{"compound": "chd* → cyclo[CH2CHCHCHCHCH]* + H* on the (111) facet of Rh precovered with 6.0 Cl per square nanometre", "system": "1.01 nm² cell, chd: 1,3-cyclohexadiene", "method": "r2SCAN+rVV10//rev-vdW-DF2", "remark": "the same calculation in rev-vdW-DF2 missed its lab check on clean surfaces' barriers; the layer rearranges into a higher form than its reference, and a lower one may exist; any barrier to entering the layer is left out; the slab's lower magnetic state isn't used", "ETS − E(gas-phase reactant) [eV]": -1.32}
{"compound": "reaction Mo(PhEt)2* → Mo(cyclo[C(CHCH3)CHCHCHCHCH])(PhEt)* + H* on Mo(321) precovered with 5.4 CO per nm²", "system": "1.67 nm² cell, PhEt: ethylbenzene", "method": "r2SCAN+rVV10//rev-vdW-DF2", "remark": "the same calculation in rev-vdW-DF2 missed its lab check on clean surfaces' barriers; the barrier may be too low, as DFT didn't follow the whole path", "ETS − E(gas-phase reactant) [eV]": -3.74, "ΔETS relative to the clean surface (gas-phase reference for both) [eV]": 2.21}
{"compound": "the reaction Ir(hfac)(CO)2* → Ir(CO)2* + hfac* on Ir(111) precovered with 11.2 Al per nm²", "system": "1.61 nm² cell, hfac: hexafluoroacetylacetonate", "method": "r2SCAN+rVV10//rev-vdW-DF2", "remark": "the same calculation in rev-vdW-DF2 missed its lab check on clean surfaces' barriers; the surface itself rearranges; the search may have missed a lower arrangement of the layer; the saddle is mainly another motion than the bond's breaking; further bonds break past the saddle", "ETS − E(gas-phase reactant) [eV]": -6.30}
{"compound": "reaction Cu(P(CH3)3)(Cp)* → Cu(cyclo[CCHCHCHCH])(P(CH3)3)* + H* on Al/Cu-terminated θ-CuAl2(101)", "method": "rev-vdW-DF2", "remark": "this method missed its lab check", "ETS − E(gas-phase reactant) [eV]": -0.56}
{"compound": "the reaction (CH3)3CNH2* → CH3C(CH2)(CH3)NH2* + H* on Ru(0001) precovered with 1.9 (Cp) per nm²", "system": "1.59 nm² cell", "method": "r2SCAN+rVV10//rev-vdW-DF2", "remark": "the same calculation in rev-vdW-DF2 missed its lab check on clean surfaces' barriers; any barrier to entering the layer is left out", "ETS − E(gas-phase reactant) [eV]": -0.61}
{"compound": "the reaction NiCp(NO)* → Ni(Cp)* + NO* on Ni-terminated δ-Ni2Si(100) (axes b < a < c) precovered with 3.8 Cl per nm²", "system": "1.05 nm² cell", "method": "RPBE//rev-vdW-DF2", "remark": "the layer rearranges into a higher form than its reference, and a lower one may exist", "ETS − E(gas-phase reactant) [eV]": -0.05, "ΔETS relative to the clean surface (gas-phase reference for both) [eV]": 0.84}
{"compound": "decomposition of surface-bound SiHCl3 to surface-bound SiCl3 and H on Si-terminated MnP-type RhSi(011) (b < a < c) bearing a Rh precoverage of 20.2 per nm²", "system": "1.58 nm² of surface per periodic cell", "method": "RPBE//rev-vdW-DF2", "remark": "the path may rise further; only an estimate, as no saddle converged; further bonds break past the saddle", "ETS − E(gas-phase reactant) [eV]": 0.52}
{"compound": "elementary step SiH2I2* → SiH2I* + I* on RuSi(110) (CsCl structure, Ru/Si termination) precovered with 7.2 Cl nm⁻²", "system": "0.97 nm² of surface per periodic cell", "method": "rev-vdW-DF2", "remark": "this method missed its lab check on clean surfaces' barriers; the surface itself rearranges; any barrier to entering the layer is left out; only an estimate, as no saddle converged", "ETS − E(gas-phase reactant) [eV]": -0.45}